[HSE06] La₄Pt₄Sb₃As (space group Imm2, No. 44) (remark: doubtful: the cell and its end members may not have kept one structure): energy of mixing from LaPtAs and LaPtSb in the P63/mmc structure = 9.268 meV/atom